DFT results

Task: estimate the DFT-HSE06 result for rhombohedral indium (space group R-3m, No. 166) (remark: doubtful: it includes the strain energy of another functional's geometry).
Answer: relative energy E_rel (reference: I4/mmm structure) 6.13 meV/atom